Computed values

According to LDA, the Sn(Bi) defect in rhombohedral bismuth (1 in 32) (remark: doubtful) has a density of states within about 0.4 eV of the Fermi energy of 0.288 states/eV per atom.
At the r2SCAN+D3(BJ)-ATM+SOC level, the Cd(Sb) defect in tetragonal Hf2Ti2BiSb (I4mm, #107) (1 in 5) shows a density of states within about 0.4 eV of the Fermi energy of 0.677 states/eV per atom.
At the PBEsol+SOC level, the Au(W) defect in omega-tungsten diboride (25% Au) shows a density of states within about 0.4 eV of the Fermi energy of 0.271 states/eV per atom.
At the r2SCAN-L level, Ti2Zr2Se7Te (Pm) shows a density of states within about 0.4 eV of the Fermi energy of 0.278 states/eV per atom.
At the r2SCAN level, the Sn(In) defect in rhombohedral Au3In3Sb (R-3, #148) (1 in 12) shows a density of states within about 0.4 eV of the Fermi energy of 0.355 states/eV per atom.
According to r2SCAN, orthorhombic WVS3Se (Imm2, #44) has a density of states within about 0.4 eV of the Fermi energy of 0.134 states/eV per atom, a near-E_F spin polarization of -54.01 % and a highest spin moment of any atom of 1.010 μ_B.
According to MS1, tetragonal SrZnSb2 (P4/nmm, #129) (remark: doubtful) has a density of states within about 0.4 eV of the Fermi energy of 0.174 states/eV per atom.
According to r2SCAN+rVV10, a neutral Br interstitial in YbBi2O4Br (P4/mmm) (32-atom cell) has a density of states within about 0.4 eV of the Fermi energy of 0.360 states/eV per atom.
At the PBEsol level, the Mn(Zr) defect in tetragonal Co2ZrSi2 (I4/mmm, #139) (1 in 5) shows a density of states within about 0.4 eV of the Fermi energy of 0.556 states/eV per atom, a near-E_F spin polarization of -1.48 %, a net magnetic moment of the simulation cell (spin only) of 3.903 μ_B and a highest spin moment of any atom of 3.704 μ_B.
At the HSEsol level, the Ni(Co) defect in orthorhombic CoCu6Al (Pmmm, #47) (1 in 4) shows a density of states within about 0.4 eV of the Fermi energy of 0.261 states/eV per atom, a near-E_F spin polarization of -3.33 %, a net magnetic moment of the simulation cell (spin only) of 2.124 μ_B and a highest spin moment of any atom of 2.018 μ_B.
According to r2SCAN+SOC, Pb substituting for Ge (site 2 of 2) in Y2Ge (P31m) (1 in 9) has a density of states within about 0.4 eV of the Fermi energy of 1.103 states/eV per atom.
According to PBEsol, the Ga(Mn) defect in L21 MnCo2Al (1 in 8) has a density of states within about 0.4 eV of the Fermi energy of 0.689 states/eV per atom, a near-E_F spin polarization of 62.18 %, a net magnetic moment of the simulation cell (spin only) of 28.11 μ_B and a highest spin moment of any atom of 2.683 μ_B.
At the r2SCAN level, a neutral B vacancy (site 2 of 2) in CaCr2B6 (Immm) (27-atom cell) shows a density of states within about 0.4 eV of the Fermi energy of 0.348 states/eV per atom, a near-E_F spin polarization of 9.53 %, a net magnetic moment of the simulation cell (spin only) of 4.819 μ_B and a highest spin moment of any atom of 1.954 μ_B.
At the MS-B86bl level, a neutral V-on-Ir antisite (site 1 of 2) in VCrIr6 (P-6m2) (24-atom cell) shows a density of states within about 0.4 eV of the Fermi energy of 0.694 states/eV per atom.
According to rev-vdW-DF2, the Li(Cu) defect (site 1 of 3) in orthorhombic Ca4Cu3Al (Pmm2, #25) (1 in 12) has a density of states within about 0.4 eV of the Fermi energy of 0.671 states/eV per atom.
According to HSE06, the Br(Te) defect in tetragonal Pd5Ag2Te (I4mm, #107) (1 in 4) has a density of states within about 0.4 eV of the Fermi energy of 0.312 states/eV per atom.